DFT results

| formula | space group | case | theory | remark | result |
|---|---|---|---|---|---|
| MgCl2(10-14) | - | reaction Mg(acac)* + Cl* + Hacac(g) → Mg(acac)2* + HCl(g) at a top Mg atom (originally bonded to 5 Cl), 1.56 nm² cell | HSE06-D3(BJ)//r²SCAN+rVV10 | not checked against measurements | reaction energy of the ligand's uptake -0.18 eV |
| the reaction Ir(acac)(CO)2(g) + 9/2 CH3OH(g) → Ir(s) + 4 CH3CHO(g) + 7/2 HCHO(g) + H2O(g) | - | acac: acetylacetonate | optB88-vdW//rev-vdW-DF2 | this method missed its lab check, putting depositions too far uphill | ΔE_elec of reaction 3.38 eV; reaction free energy at 200 °C with each gas at 1 bar 0.54 eV; reaction free energy at 300 °C with each gas at 1 bar 0.07 eV; reaction free energy at 400 °C with each gas at 1 bar -0.41 eV |
| alpha-Al2O3 | #167 | silicon on the aluminum site complexed with a missing oxygen atom, charge 0, spin 1/2, about C1 symmetry, nucleus: O with 3 Al at 1.81 to 1.90 Å, 2.2 Å from the atom with the most spin | DD-PBE0 on HSE06 geometries | this charge is never the stable one | isotropic part of the ¹⁷O hyperfine tensor -48.3 MHz; uniaxial hyperfine constant b of the oxygen-17 nucleus (A∥ = a + 2b) -6.90 MHz; ¹⁷O nuclear quadrupole coupling e²Qq/h 2.12 MHz; atomic spin population (Voronoi partitioning) 0.044 electrons |
| gaseous Co(allyl)(CO)3 | - | name: (allyl)tricarbonylcobalt | r²SCAN-D4//ωB97X-D3(BJ) | not checked against measurements; the double hybrid and the other functionals disagree | first vertical ionization energy 7.91 eV; IE_ad 7.49 eV; EA_ad (rearranged anion structure) 0.98 eV |
| the aqueous conversion of [VO2(C2O4)(H2O)]⁻ (distorted trigonal bipyramidal, singlet, ligand bound by 2 carboxyl O) to [VO2(C2O4)(H2O)2]⁻ (octahedral, singlet, ligand bound by 2 carboxyl O) | - | balanced by liquid water; ligand, in any protonation state: oxalate | LC-ωPBE-D3(BJ)/SMD//B3LYP-D4 with no outer waters | not checked against measurements | standard Gibbs energy change (ΔG°, 25 °C) 23.9 kJ/mol |
| lone lithium adatom on suspended monolayer 1H-TaS2 with one oxygen dopant replacing an S atom of the upper face | - | - | r²SCAN+rVV10 on rev-vdW-DF2 geometries | not checked against measurements; noisy, as this method makes the sheet falsely magnetic | activation energy for passing through the sheet from above, starting from the landing site 4.23 eV; penetration barrier from below, relative to the landing site 4.07 eV |
| Si(100)-(2×1), with one F on each dimer atom | - | etch step (*Si)SiF3 + HF(g) → *SiH + SiF4(g) (HF breaking the last Si-Si back bond; once the site has reacted with 2 F2; Ge in place of one of the site's Si neighbours), 1.18 nm² cell | transition-state theory on ωB97M-V//r²SCAN+rVV10 with a CCSD(T) cluster correction | r2SCAN+rVV10 missed its lab check on barriers | base-10 logarithm of the forward rate per unoccupied site in s⁻¹, from the gas at 1 Torr, 25 °C -21.8; base-10 logarithm of the forward rate per unoccupied site in s⁻¹, from the gas at 1 Torr, 250 °C -11.6; base-10 logarithm of the forward rate per unoccupied site in s⁻¹, from the gas at 1 Torr, 600 °C -6.0; log10 of the first-order rate constant in s⁻¹ for reaction of the adsorbed reactant at 25 °C -17.1; log10 of the first-order rate constant in s⁻¹ for reaction of the adsorbed reactant at 250 °C -5.0; log10 of the first-order rate constant in s⁻¹ for reaction of the adsorbed reactant at 600 °C 1.4 |
| clean Cu(111) | - | reaction [C2H5O]* + MoO2Cl2 → Cl* + [C2H5O]MoO2Cl at a full inhibitor layer of ethanol (bound by EtOH → C2H5O* + ½ H2; 4.7 per nm²), surface cell area 1.48 nm² | optB88-vdW//r²SCAN+rVV10 | not checked against measurements | ΔE_rxn (separated reactants → adsorbed products) -1.22 eV; overall reaction energy, separated reactants to separated products -0.62 eV |
| 3C-SiC | F-43m | O migration by the vacancy mechanism, path: the lowest for long-range travel, on C's site, paired with a vacancy of C, charge +2 | HSE06 | a rival form or path lies close; not checked against measurements | lowest eigenvalue of the saddle-point elastic dipole tensor relative to the orientation-averaged ground state (positive for lattice expansion) -14.5 eV; second-largest eigenvalue of the migration dipole tensor P_sad − ⟨Pgs⟩, ground state averaged over its orientations, positive sign for dilation 14.9 eV; highest principal value of the activation elastic dipole tensor (saddle point minus orientation-averaged ground state, positive for expansion) 19.5 eV |
| zinc-blende GeSi | F-43m | Ru on Ge's site, ordered model, neutral, 1e20 defects/cm³ | r²SCAN + T-matrix and Boltzmann transport | this method missed its lab check; the real, disordered material conducts heat much less well | κph at room temperature for a 20 nm phonon-boundary scattering length 8.73 W m⁻¹ K⁻¹; κph at room temperature for a 100 nm phonon-boundary scattering length 20.6 W m⁻¹ K⁻¹; κph at room temperature for a 1000 nm phonon-boundary scattering length 46.0 W m⁻¹ K⁻¹ |
| cubic Al1 Rh1(111) | #221 | outer planes as cut: Al/Rh/Al/Rh at depths of 0.0/0.9/1.7/2.6 Å | optB88-vdW//rev-vdW-DF2 | not checked against measurements | E_vac − EF 4.63 eV |
| monoclinic HfO2 | #14 | carbon interstitial defect, most stable configuration of each charge state | HSE06 | not checked against measurements | lowest principal value of the elastic dipole tensor for q = +4, EF = E_VBM (positive = expansive) -5.7 eV; second-largest principal value of the elastic dipole tensor Pij at q = +4 with the Fermi level at the valence band edge (positive sign for expansion) 8.0 eV; P_max(q = +4, EF = E_VBM), largest eigenvalue of the elastic dipole tensor (positive = expansion) 23.6 eV |